Calculated properties

aqueous cleavage of the Si-O bond of Si(CH3)2-O in the ring Si(CH3)2O(SiH2O) (a cluster model of a low-k organosilicate) by water (helped by H3PO4), 3 additional explicit H₂O, etchant at 1 mol L⁻¹, associative reaction path by ωB97M-V/SMD//B3LYP-D4 (remark: this method missed its lab check) => G(reactant complex) − G(separated reactants) at 25 °C 24.7 kJ/mol, ΔG(INT) vs. separated reactants (adduct, 25 °C) 36.4 kJ/mol, G<sub>rel</sub> of the second TS (Si–O bond rupture with 2 H transfers, 25 °C, isolated reactants = 0) 46.8 kJ/mol
vitreous Y<sub>2</sub>Si<sub>2</sub>O<sub>7</sub>, one H2O molecule, at rest in the lowest-energy site of one cell, centered 2.37 Å from the nearest atom of the pristine glass, shortest contact H–O 1.75 Å by r2SCAN+rVV10 (remark: a learned potential made the glass; for the intact gas, which may also react with the glass) => sum of the net Bader charges of the molecule's atoms -0.02 e, longest molecular bond length 0.990 Å, maximum host-atom displacement 0.30 Å, glass strain energy 0.34 eV
second intermediate in the aqueous cleavage of the Si-O bond of Si(OH)3-OAl(OH)3⁻ (a cluster model of a silicate of Al) by F⁻, 3 further explicit waters, etchant at 1 mol/L, associative path; at this point: adduct by B3LYP-D4/C-PCM (remark: continuum solvation is poor at so high a charge) => Si(central)–O(leaving) bond length 1.829 Å, internuclear separation R(Si–F) of the new bond 1.730 Å, angle of the new bond relative to the bond to the leaving group 176 °
gaseous CoCl2(PH3), name: dichloro(phosphine)cobalt by binary-encounter-Bethe (BEB) theory on G0W0 levels//ωB97X-D3(BJ) (remark: not checked against measurements) => total ionization cross section at an incident electron energy of 10 eV 0.00106 Å², total ionization cross section at an incident electron energy of 12 eV 0.508 Å², total ionization cross section at an incident electron energy of 15 eV 2.32 Å², total ionization cross section at an incident electron energy of 20 eV 5.47 Å², total ionization cross section at an incident electron energy of 30 eV 9.84 Å², total ionization cross section at an incident electron energy of 50 eV 13.5 Å²
the aqueous cleavage of the Si-N bond of Si(NHSiH3)2(NH2)-NHSiH3 (a cluster model of silicon nitride) by HF with H3PO4, 3 further explicit waters, etchant at 1 mol/L, its parts already together, associative path by LC-ωPBE-D3(BJ)/SMD//B3LYP-D4 (remark: this method missed its lab check; the change with temperature is unreliable; ωB97M-V's Si-N barriers are far below those from measured etch rates) => per-bond log10 TST rate (rate in s⁻¹) for 1 M preassociated etchant at T = 80 °C 7.3, per-bond log10 TST rate (rate in s⁻¹) for 1 M preassociated etchant at T = 160 °C 6.9
the gas-phase abstraction WH2Cp2 + F → WHCp2 + HF by r2SCAN-D4//ωB97X-D3(BJ) (remark: the same calculation in ωB97M-V missed its lab check on activation energies; strong spin-orbit coupling is left out) => doublet TS enthalpy relative to isolated reactants (T = 298 K) -209.3 kJ/mol
single Co adatom on the Ta(110) surface alloy with 25 at.% Ge in the outermost layer by r2SCAN+rVV10 (remark: not checked against measurements; the adatom is metastable, as it's lower once it enters or rearranges the surface; it may sink or react before it hops; probably depends on the cell's size; the clean slab's structure differs between functionals; the added element's arrangement is assumed) => E<sub>d</sub> (hopping, easiest direction) 0.977 eV
Si–C bond cleavage in the low-k organosilicate cluster model Si(OSiH<sub>3</sub>)(OH)<sub>2</sub>–CH<sub>3</sub> by F⁻ with NH<sub>4</sub>⁺ in aqueous solution, associative route in 1 M pre-associated etchant with 3 extra explicit solvent waters by ωB97M-V/SMD//B3LYP-D4 (remark: this method missed its lab check) => G(reactant complex) − G(separated reactants) at 25 °C 19.4 kJ/mol, free energy of the Si–F bond-forming transition state TS1 relative to the isolated reactants at 25 °C 52.9 kJ/mol, ΔG(INT) vs. separated reactants (adduct, 25 °C) 39.4 kJ/mol, free energy of the second transition state (Si–C bond breaking and hydrogen transfer) relative to the isolated reactants at 25 °C 164.4 kJ/mol, Gibbs energy ΔG of the post-reactive complex relative to the reactants at infinite separation (25 °C) -66.8 kJ/mol
polar orthorhombic (Pca21) ZrO2, (101) film at -3% biaxial strain, uniform polarization reversal with oxygen crossing the cation planes, through Pbcm by r2SCAN+rVV10 => mean anion shift relative to the cation sublattice 0.645 Å, average effective charge carried by an anion during switching -2.01 e
OH-terminated SiO<sub>2</sub>(101) (α-cristobalite, single silanols, 4.9 OH nm⁻²), etch step (*O)SiCl3 + HCl(g) → *OH + SiCl4(g) (HCl breaking the last Si-O back bond; once the site has reacted with 2 HCl), simulation cell of 1.63 nm² by RPBE//r2SCAN+rVV10 (remark: r2SCAN+rVV10 missed its lab check on barriers) => E<sub>a</sub> (from the adsorbed state) 2.05 eV, energy of the transition state with respect to the infinitely separated reactants 1.91 eV, reverse activation barrier with respect to the adsorbed final state 1.88 eV
otherwise bare AlN(10-10) surface, reaction Al(CH3)2* + H* → AlCH3* + CH4(g) (elimination from an adsorbed fragment; the group's CH3 leaves with the other site's H) at two bonded surface atoms (Al-H and N-Al(CH3)2), in-plane supercell area of 1.23 nm² by r2SCAN+rVV10 (remark: the saddle covers only a later part of the step; the surface rearranged as it relaxed) => zero-point correction to the activation barrier (from the start of the path) -0.08 eV
GaAs(110), with one OH on each top Ga and one H on each top As, etch step *Ga + *OH + HCl(g) → *Ga-Cl + H2O(g) (HCl turning OH into H2O), 1.35 nm² cell by r2SCAN+rVV10 (remark: not checked against measurements; the surface is metastable, as it has a lower form) => ΔE<sub>r</sub> from isolated reactants to desorbed products -0.80 eV, energy change from the separated reactants to the products as adsorbed, desorption not included -1.34 eV, desorption energy (E<sub>des</sub>) of the gas-phase product 0.54 eV
RuCp2 adsorbed on β-Si3N4(0001) with 6.0 Cl and 6.0 NH per nm², coverage 0.67 per nm², intact by r2SCAN+rVV10 => adsorbate net charge from Bader analysis 0.00 e, vacuum level shift upon adsorption -0.10 eV
amorphous In-Ga-Zn oxide (In:Ga:Zn = 1:3:6), Ga atom (with a share of the trapped electrons; neighbours O at 1.88, 1.91 and 1.92 Å; nearest metal Zn at 2.56 Å; 1.56 Å from the defect) at an O vacancy (charge 0; the missing O was bonded to 1 Ga and 3 Zn; nearest metals Zn at 1.4 Å, Ga at 1.6 Å, Zn at 2.4 Å, Zn at 2.6 Å and Zn at 3.3 Å) by HSE06 ΔSCF on r2SCAN geometries (remark: not checked against measurements; a learned potential made the glass; includes a lasting rearrangement of the glass) => ΔE<sub>B</sub>(Ga 2p) with respect to the pristine-film Ga average -0.83 eV
gas-phase ligand exchange Rh(hfac)(CO)2 + BH3 → RhH(CO)2 + BH2OC(CF3)(CHC(CF3)(O)), hfac: hexafluoroacetylacetonate by ωB97M-V//ωB97X-D3(BJ) => Eckart-barrier tunneling enhancement factor at the highest saddle point at 100 °C 1, Eckart-barrier tunneling enhancement factor at the highest saddle point at 200 °C 1, Eckart-barrier tunneling enhancement factor at the highest saddle point at 300 °C 1, Eckart-barrier tunneling enhancement factor at the highest saddle point at 400 °C 1
reaction Rh(C2H4)2(acac)* → Rh(CH3C(O)CHC(CH2)O)(C2H4)2* + H* on Rh(211) precovered with 7.9 O per nm², 1.78 nm² cell, acac: acetylacetonate by r2SCAN+rVV10//rev-vdW-DF2 (remark: the same calculation in rev-vdW-DF2 missed its lab check on clean surfaces' barriers; the surface itself rearranges; the slab's lower magnetic state isn't used) => forward activation barrier from the adsorbed reactant 1.46 eV
gadolinium-doped ZrO<sub>2</sub>, monoclinic P21/c polymorph, 12.5% cation-site substitution, 3.12% of O sites vacant as compensation, lattice-matched to the polar phase's (001) plane under +2% biaxial strain, own minimum-energy orientation, cation disorder from a single Zr<sub>28</sub>Gd<sub>4</sub>O<sub>62</sub> SQS by r2SCAN+rVV10 => cell volume divided by the number of cation sites 36.05 Å^3, mean in-plane stress (tensile positive) 0.7 GPa
the first transition state in the aqueous cleavage of the Si-O bond of Si(OSiH3)(OH)F-OSiH3 (a cluster model of SiO2) by H2F3⁻, 3 further explicit waters, etchant at 1 mol/L, associative path; at this point: Si-F forms by ωB97M-V/SMD//B3LYP-D4 => Wiberg bond order between the central Si and the leaving O 0.74, IAO charge on the central Si atom 1.96 e, IAO-derived partial atomic charge on the O being displaced -1.01 e, forming-bond Si–F Wiberg index 0.19
HfO2 (Pca21), C on O's site next to C on O's site, charge +1, spin 1/2, on the O site with 4 Hf at a mean 2.18 Å and the O site with 4 Hf at a mean 2.18 Å, about C1 symmetry, nucleus: O with 4 Hf at 2.11 to 2.33 Å, 3.48 Å from the atom with the most spin by HSE (remark: the electron may be partly the host's own) => oxygen-17 hyperfine interaction tensor eigenvalue closest to zero -9.86 MHz, oxygen-17 hyperfine interaction tensor eigenvalue with the middle absolute value -10.0 MHz, oxygen-17 hyperfine interaction tensor eigenvalue farthest from zero -20.6 MHz, core correction A<sub>1c</sub> to the ¹⁷O Fermi-contact hyperfine coupling 2.61 MHz
cubic Y<sub>2</sub>O<sub>3</sub>, complex formed by the oxygen self-interstitial and aluminum at the yttrium position (O<sub>i</sub>–Al<sub>Y</sub>), charge state +2, C1 symmetry by PBEsol at r2SCAN's lattice => mean separation of the defect's oxygen atom from 2 neighbouring oxygen atoms 1.458 Å, average distance between the defect Al atom and 3 neighboring O atoms 1.872 Å
4H-SiC (P63mc), B on Si's site next to Mg on Si's site, 4H polytype, charge +1, spin 1, on the quasi-cubic site of Si and the quasi-cubic site of Si, about C1 symmetry, nucleus: Si with 4 C at 1.87 to 1.90 Å, 1.87 Å from the atom with the most spin by PBEsol on HSE06 geometries => Voronoi atomic spin population ρ 0.012 electrons
C (Fd-3m, No. 227), complex formed by a single vacancy and a substitutional germanium atom (VC–GeC), charge -1, spin 1/2, about C2h symmetry, nucleus: C with 3 C at 1.51 to 1.54 Å and 1 Ge at 2.00 Å, 2.74 Å from the atom with the most spin, mean of 2 alike by PBEsol on HSE06 geometries (remark: not a gapped ground state in this method) => A<sub>iso</sub>(¹³C) 4.02 MHz, dipolar part of the ¹³C hyperfine interaction, (A∥ − A<sub>iso</sub>)/2 2.31 MHz, Voronoi atomic spin population ρ 0.021 electrons
the reaction AlI4* → AlI3* + I* on Al/Cu-terminated η2-CuAl(001) (axes b < c < a) by r2SCAN+rVV10//rev-vdW-DF2 (remark: the same calculation in rev-vdW-DF2 missed its lab check) => forward activation barrier from the adsorbed reactant 0.03 eV
theta-Al<sub>2</sub>O<sub>3</sub> (C2/m, No. 12), complex formed by nitrogen at the oxygen position and nitrogen at the oxygen position (NO–NO), global-minimum configuration found for each charge state by HSE (remark: the pair may not be bound; its two charges lie on unlike sites or axes; not checked against measurements) => defect level E(0/-2) − E<sub>v</sub>, hydrostatic strain with ΔV/V₀ = -1.5% 4.001 eV, defect level E(0/-2) − E<sub>v</sub>, hydrostatic strain with ΔV/V₀ = +1.5% 3.921 eV, (0/-2) charge transition level above the VBM at -2% biaxial strain in the (001) plane 3.879 eV, (0/-2) charge transition level above the VBM at +2% biaxial strain in the (001) plane 4.021 eV, (0/-2) charge transition level above the VBM at -1% strain under uniaxial stress along [100] 3.926 eV, (0/-2) charge transition level above the VBM at +1% strain under uniaxial stress along [100] 3.992 eV
F-doped Au Σ5 (210)[001] symmetric tilt grain boundary (fcc), solute coverage of one atom per 0.76 nm² by r²SCAN (remark: not checked against measurements) => E(solute at its most stable site on either fracture surface) − E(solute on a substitutional site in bulk Au) -1.15 eV
non-crystalline Ga-Zn oxide of metal composition Ga:Zn = 2:1, Zn atom (bonded to 4 O at 1.93 to 2.31 Å), no defects, quench #3 by r2SCAN with semicore states (remark: such values missed their lab check; a learned potential made the glass) => ⁶⁷Zn quadrupole coupling constant (C_Q) 35.1 MHz
single palladium atom on the (0001) face of ruthenium by r2SCAN+rVV10 (remark: the program warned about an electronic state) => energy of the hcp hollow relative to the fcc hollow -0.102 eV
an extra B atom in amorphous W2N, in one cell, at the most stable site, with nearby atoms W 2.14, W 2.19, W 2.20, W 2.29, W 2.29, W 2.37, W 2.49 Å away, without zero-point energy by PBEsol on rescaled r2SCAN geometries (remark: not checked against measurements; the glass itself settled at a site, which makes this unsure; a most stable site has a host atom moved to another place, and a lower one may have been missed; a learned potential made the glass) => minimum solution energy over sites, per atom, relative to α-rhombohedral B -1.32 eV
dimerized Si(100) (2×1) fully covered by NH<sub>2</sub>/H pairs, one per dimer, with the NH<sub>2</sub> groups in line along one side of the row, C atom (in CO2; bonded to 2 O, and to Si of the surface) of reacted CO2 (inserted into a surface Si-Si bond), adsorbed at a surface density of 0.85 × 10¹⁴ per cm² by PBEsol ΔSCF on r2SCAN+rVV10 geometries (remark: not checked against measurements; other products may be lower; less sure, as electrons probably drifted into a level that the hole pulls down) => ΔBE(C 1s) vs. gas-phase CO<sub>2</sub> (reference C bonded to 2 O) -5.89 eV
GaP, rhodium at the gallium position (RhGa), M<sub>tot</sub> = 2 μ_B at q = 0, M<sub>tot</sub> = 3 μ_B at q = -1, metastable state at q = 0 by DD-r2SCAN => acceptor ionization energy (0/-1) 0.95 eV, (0/-1) CTL below the CBM 1.40 eV
a-InGaZnO (In:Ga:Zn = 1:1:4), O atom (bonded to 2 In and 2 Zn; 2.97 Å from the defect) at an O vacancy (charge 0; the missing O was bonded to 2 In and 2 Zn; nearest metals In at 1.5 Å, Zn at 1.8 Å, Zn at 2.2 Å, Ga at 3.0 Å and In at 3.1 Å) by r²SCAN (remark: such values missed their lab check; a learned potential made the glass) => ¹⁷O C_Q 2.68 MHz, asymmetry parameter of the nuclear quadrupole interaction 0.37
rutile SnO<sub>2</sub> (P4<sub>2</sub>/mnm, No. 136), complex formed by nitrogen at the oxygen position and indium at the tin position (NO–InSn), charge +3, spin 1/2, about C1 symmetry, nucleus: O with 1 N at 1.36 Å and 2 Sn at 2.24 Å, 1.36 Å from the atom with the most spin by r2SCAN on HSE06 geometries (remark: in a test radical the isotropic part was over 25% off the all-electron value) => ¹⁷O Fermi contact term -15.6 MHz, uniaxial hyperfine constant b of the oxygen-17 nucleus (A∥ = a + 2b) -16.1 MHz